Computed values

Task: estimate the r2SCAN+U result for tetragonal MnCr2F8 (space group I-42m, No. 121).
Answer: bulk modulus K 113 GPa

Task: estimate the DFT (r2SCAN) result for tetragonal V5WSi2 (space group P-4m2, No. 115).
Answer: bulk modulus K 222 GPa

Task: estimate the DFT (r2SCAN) result for Sr3Al2SnGe (space group Imm2).
Answer: bulk modulus K 41 GPa

Q: What does DFT (r2SCAN) give for monoclinic Zr3Fe2Pd2As4 (space group Pm, No. 6)?
A: The bulk modulus K is 122 GPa.

Task: estimate the DFT (r2SCAN) result for tetragonal MgPtAuZn (space group I-4m2, No. 119).
Answer: bulk modulus K 135 GPa

Task: estimate the r2SCAN+rVV10 result for Ag3HfS4 (space group P-43m).
Answer: bulk modulus K 27 GPa

Task: estimate the r2SCAN+rVV10 result for tetragonal Sr4Bi2N (space group I4/mmm, No. 139).
Answer: bulk modulus K 40 GPa

Q: What does r2SCAN+rVV10 give for La5Te7 (space group C2/m)?
A: The bulk modulus K is 48 GPa.

Q: What does DFT (r2SCAN) give for tetragonal ScTiCu4ZnGa (space group P4/mmm, No. 123)?
A: The bulk modulus K is 131 GPa.

Q: What does DFT (r2SCAN) give for Cr3FeAl2 (space group P4mm)?
A: The bulk modulus K is 123 GPa.

Task: estimate the DFT (r2SCAN) result for Ba3Sr4O7 (space group Immm).
Answer: bulk modulus K 82 GPa

Q: What does DFT (r2SCAN) give for Ba2AgIn2 (space group C2/m)?
A: The bulk modulus K is 31 GPa.